First-principles data

- As2SSc2SeZr (Pmm2), 2 + 2 superlattice: PBEsol density of states within about 0.4 eV of the Fermi level 0.358 states/eV per atom
- DyLuIr6B4 (P6/mmm), 1 + 1 superlattice: PBEsol density of states within about 0.4 eV of the Fermi level 0.742 states/eV per atom, spin polarisation near the Fermi level -53.02 %, largest spin moment on one atom 4.693 μB